formula  case  method  remark  tensile (+) or compressive (−) surface stress along the cell's 4.88 Å axis [N/m]  surface stress component perpendicular to the 4.88 Å axis (positive in tension) [N/m]  magnitude of the shear component of the surface stress along the 4.88 Å axis [N/m]
Pbcn TiO2 (100) slab model (α-PbO2 prototype, 5 cation layers, no substrate)  indices based on a 4.5 × 5.5 × 4.9 Å unit cell, bare surfaces  r2SCAN+rVV10  not checked against measurements  -5.82  -1.26  0.00